Task: estimate the r2SCAN result for the point defect $\mathrm{Ir_{In}}$ in ordered In$_{0.25}$Al$_{0.75}$As [P$\bar{4}$3m] (ordered alloy) (remark: this charge state isn't settled).
Answer: Bader charge of the Ir atom (defect charge 0) -0.19 e and Bader charge of the Ir atom (defect charge -1) -0.22 e